compound; symmetry; method; G [GPa]; modulus of elasticity in tension [GPa]; lateral contraction ratio ν; D_calc [g/cc]; bulk modulus B [GPa]; universal anisotropy factor AU
Ni3Sb2Te2; Cm; r2SCAN; 42.9; 110; 0.28; 8.08; 81.5; 0.14